PBEsol gives LaYGa2O6 (P4/mmm) (at 6 GPa) a unit-cell parameter a of 3.791 Å, a c of 7.576 Å, a mass per unit volume of 7.063 g/cm^3, a mean distance to the closest neighbouring atom of 2.044 Å, a minimum first-shell distance around O of 1.871 Å and a longest O–X distance (X = first-shell neighbor) of 1.917 Å. PET-MAD-S 1.6 (machine-learned potential) predicts that SnSi6Ge7 (R3m) (remark: without LO-TO splitting) has a maximum zone-center phonon frequency (no LO-TO splitting) of 408 1/cm. HSE06 gives In2ScAlN4 (I-4) (on the lattice of In2GaAlN4) a computed smallest direct gap of 3.259 eV. rev-vdW-DF2 predicts that Sn2O3H2 (R-3) (remark: doubtful: the cells may differ in a second way, such as a distortion that only some of them made, so their differences needn't come from the stated change) has a computed energy gap of 1.1 eV.